Calculated properties

We ran r2SCAN+rVV10 and r2SCAN on La3NSe3 (Pnma, no. 62) and found that its electron polaron coupling constant α is 1.49, its electron-polaron binding energy Eb is 48 meV, its polaronic electron mass is 0.75 m_0, its hole Fröhlich coupling constant is 1.72, its h⁺ polaron binding energy is 56 meV and its polaron-renormalized hole effective mass is 1.0 m_0.
When Ba2Sc2O5 (Pbam, no. 55) is calculated with r²SCAN, the electron polaron coupling constant α is 3.00, the electron-polaron binding energy Eb is 191 meV, the polaronic electron mass is 2.0 m_0, the hole Fröhlich coupling constant is 7.00 and the average ħω_LO is 61 meV.
When LaSiTe3 (P21/c, no. 14) is calculated with r2SCAN+rVV10 and r2SCAN, the electron polaron coupling constant α is 1.14, the electron-polaron binding energy Eb is 20 meV, the polaronic electron mass is 1.0 m_0, the hole Fröhlich coupling constant is 1.18, the h⁺ polaron binding energy is 21 meV and the polaron-renormalized hole effective mass is 0.99 m_0.
When triclinic WO3 (P-1) is calculated with r²SCAN, the electron polaron coupling constant α is 1.74, the electron-polaron binding energy Eb is 144 meV and the average ħω_LO is 81 meV.